| Crystal | Space group | System | Theory | Result |
|---|---|---|---|---|
| MnGe | P6/mmm, hexagonal | (10-10)-oriented surface, film thickness 15.9 Å | r2SCAN+rVV10 | work function 4.52 eV |
| MoN | P63/mmc, hexagonal | Zr_Mo center (site 1 of 2), 1 out of 36 | r2SCAN | density of states within about 0.4 eV of the Fermi level 0.383 states/eV per atom |